Calculated properties

Q: What does r2SCAN give for SnTa2O6 in C2/c?
A: The lowest q = 0 optical phonon frequency ν_opt (minus sign if imaginary) is 56.45 1/cm.

Q: What does r2SCAN give for K4LiI5 in R-3m?
A: The lowest q = 0 optical phonon frequency ν_opt (minus sign if imaginary) is -58.23 1/cm, the direction-averaged optical dielectric constant is 2.887, the isotropically averaged refractive index n(λ → ∞) is 1.699 and the optical birefringence (extraordinary minus ordinary) is -0.002.

Task: estimate the HSE06 result for Pt2Cl5F3 in Cm.
Answer: lowest q = 0 optical phonon frequency ν_opt (minus sign if imaginary) 66.40 1/cm

Q: What does SevenNet-0+D3(BJ) (machine-learned potential) give for ThOHCl in R-3m?
A: The lowest q = 0 optical phonon frequency ν_opt (minus sign if imaginary) is 62.11 1/cm.

Q: What does PBEsol give for RuO2 in P4_2/mnm (-1.5% isotropic strain within the (001) plane)?
A: The lowest q = 0 optical phonon frequency ν_opt (minus sign if imaginary) is 171.7 1/cm.

Q: What does PBEsol give for ZnHgSi2O6 in R3?
A: The lowest q = 0 optical phonon frequency ν_opt (minus sign if imaginary) is 78.62 1/cm, the direction-averaged optical dielectric constant is 4.699 and the isotropically averaged refractive index n(λ → ∞) is 2.168.

Q: What does PBEsol give for CsRbCd2P2 in P4mm?
A: The lowest q = 0 optical phonon frequency ν_opt (minus sign if imaginary) is 61.72 1/cm.

Task: estimate the PET-OMat-S (machine-learned potential) result for Mg4Zn2S4TeSe in Cm (+4.5% shear strain between [001] and [010]).
Answer: lowest q = 0 optical phonon frequency ν_opt (minus sign if imaginary) 60.19 1/cm

Q: What does PBEsol give for Mg3Pt2PdGa3 in P-62m?
A: The lowest q = 0 optical phonon frequency ν_opt (minus sign if imaginary) is 65.49 1/cm.

Q: What does HSE06 give for CaMg2Ag2 in I4/mmm (+2% isotropic strain within the (100) plane)?
A: The lowest q = 0 optical phonon frequency ν_opt (minus sign if imaginary) is 79.19 1/cm.

Q: What does PBEsol give for Au2Ga2SeTe3 in C2?
A: The lowest q = 0 optical phonon frequency ν_opt (minus sign if imaginary) is 15.12 1/cm.

Task: estimate the SevenNet-0 (machine-learned potential) result for wurtzite-derived BeSiN2.
Answer: lowest q = 0 optical phonon frequency ν_opt (minus sign if imaginary) 272.8 1/cm

Q: What does MACE-MPA-0 (machine-learned potential) give for WMnAl in I4mm?
A: The lowest q = 0 optical phonon frequency ν_opt (minus sign if imaginary) is 141.0 1/cm.

Q: What does MACE-MPA-0 (machine-learned potential) give for B20 PtAl (uniaxial [111] strain of +3.6%)?
A: The lowest q = 0 optical phonon frequency ν_opt (minus sign if imaginary) is 80.58 1/cm.

Q: What does PET-MAD-S 1.6 (machine-learned potential) give for Ga5N2As3 in R3m (constrained to the Ga5N2P3 lattice)?
A: The lowest q = 0 optical phonon frequency ν_opt (minus sign if imaginary) is 44.97 1/cm.

Task: estimate the PET-OMAD-S (machine-learned potential) result for MgSn2Se2Te in P3m1.
Answer: lowest q = 0 optical phonon frequency ν_opt (minus sign if imaginary) 55.86 1/cm